DFT results

| crystal | space group | theory | remark | area fraction of open FS sheets [%] | relative Fermi surface area of closed electron-like pockets [%] | Sh,closed/SFS (area ratio, closed hole pockets to total Fermi surface) [%] |
|---|---|---|---|---|---|---|
| PRuTi | P-62m | DFT (r2SCAN) | not checked against measurements; the lattice has imaginary phonons at 295 K in one or more functionals | 93 | 5 | 1 |